{"formula": "intermediate in the aqueous oxidation of the Si-H bond of SiH(SiH3)2-H (a cluster model of silicon) by H2O2", "case": "1 further explicit water, etchant at 1 mol/L, multistep oxidation; at this point: adduct", "xc": "B3LYP-D4/C-PCM", "length of the Si–H bond to the leaving group [Å]": 1.497, "internuclear separation R(Si–O) of the new bond [Å]": 2.072, "angle θ between the newly formed bond and the bond to the leaving group (LG) [deg]": 75}
{"formula": "Rh(EtCp)(cod) adsorbed on Rh(211) precovered with 7.9 O per nm²", "case": "1.78 nm² cell, cod: 1,5-cyclooctadiene", "xc": "rev-vdW-DF2", "remark": "this method missed its lab check on clean surfaces; an adsorbate's ring lies on the surface, and has nearly left its metal; an adsorbed state may be short-lived; the clean surface was searched harder than the layer; it binds differently on the clean surface", "adsorption energy relative to that on the clean surface (positive = destabilized) [eV]": 1.69}
{"formula": "gas-phase HBr activation by Pt(CH3)2(CO)2 through oxidative addition to yield PtH(CH3)2Br(CO)2", "xc": "transition-state theory with Eckart tunneling on r2SCAN-D4//ωB97X-D3(BJ)", "remark": "the same calculation in ωB97M-V missed its lab check on rates; may be far slower at low pressure", "log10 k_HPL at 100 °C (k in cm³/molecule/s)": -26.1, "log10 k_HPL at 200 °C (k in cm³/molecule/s)": -23.4, "log10 k_HPL at 300 °C (k in cm³/molecule/s)": -21.6, "log10 k_HPL at 400 °C (k in cm³/molecule/s)": -20.3}
{"formula": "regular Si-O bond near the interface of HfO2/SiO2 on Si(110)", "case": "1.0 Å into the amorphous SiO2 from interface 1, the upper (110) face of Si against SiO2, total charge 0, reaction: among the atoms of Si-O + H2O, a step that breaks O-H and forms O-H, O-Hf and Si-O", "xc": "r2SCAN + transition-state theory with a kT/h prefactor", "remark": "one path at one site in one model; a more direct path may be much lower; may include a change elsewhere in the stack; not checked against measurements", "base-10 logarithm of the zero-point-corrected forward rate in s⁻¹ at 125 °C": 5.5, "base-10 logarithm of the zero-point-corrected forward rate in s⁻¹ at 400 °C": 8.8, "log10 k_−1 (k_−1 in s⁻¹, reverse step, ZPE-corrected) at 125 °C": 10.0, "log10 k_−1 (k_−1 in s⁻¹, reverse step, ZPE-corrected) at 400 °C": 11.4}